{"compound": "Al5GaCo6", "space_group": "Cmmm", "method": "HSE06 hybrid DFT", "remark": "doubtful: it includes the strain energy of another functional's geometry", "energy of formation [eV/atom]": -0.4}
{"compound": "Al2CdTe4", "space_group": "P-42m", "method": "DFT (PBEsol)", "energy of formation [eV/atom]": -0.4}
{"compound": "Sn2Zn2SiO8", "space_group": "C2/m", "method": "r²SCAN+D3(BJ)", "remark": "doubtful: it includes the strain energy of another functional's geometry", "energy of formation [eV/atom]": -1.9}
{"compound": "Sn2ReS2Se4", "space_group": "P3m1", "method": "rev-vdW-DF2", "energy of formation [eV/atom]": -0.1}
{"compound": "TlHF2", "space_group": "R-3m", "method": "HSE06 hybrid DFT", "energy of formation [eV/atom]": -1.8}
{"compound": "Sn2Co3Ti2", "space_group": "R3m", "method": "r2SCAN meta-GGA", "remark": "doubtful: it includes the strain energy of another functional's geometry", "energy of formation [eV/atom]": -0.4}
{"compound": "Pb2ReMnNd2", "space_group": "P-4m2", "method": "DFT (PBEsol)", "energy of formation [eV/atom]": 0.1}
{"compound": "Bi3SnO7", "space_group": "C222_1", "method": "DFT (PBEsol)", "energy of formation [eV/atom]": -1.4}
{"compound": "Ba2SbTaO6", "space_group": "C2/m", "method": "MS2", "remark": "doubtful: it includes the strain energy of another functional's geometry", "energy of formation [eV/atom]": -2.7}
{"compound": "C8H7NTe2", "space_group": "P2_1", "method": "r²SCAN+D4", "energy of formation [eV/atom]": 0.1}
{"compound": "Fe2Ga2Te5", "space_group": "P-3m1", "method": "rVV10", "remark": "not the ground state", "energy of formation [eV/atom]": 0.0}
{"compound": "Cu11Mn3", "space_group": "C2/m", "method": "DFT (PBEsol)", "energy of formation [eV/atom]": 0.1}
{"compound": "K2MgZrSe3S", "space_group": "P1", "method": "PET-OMat-S (machine-learned potential)", "energy of formation [eV/atom]": -1.4}
{"compound": "PdFeLaSb2", "space_group": "P4/nmm", "method": "r2SCAN meta-GGA", "energy of formation [eV/atom]": -0.6}
{"compound": "CsAsH4", "space_group": "C2", "method": "HSE06 hybrid DFT", "remark": "doubtful: it includes the strain energy of another functional's geometry", "energy of formation [eV/atom]": 0.0}
{"compound": "Ga2Pd4Mg3", "space_group": "P-3m1", "method": "PET-MAD-S 1.6 (machine-learned potential)", "energy of formation [eV/atom]": -0.7}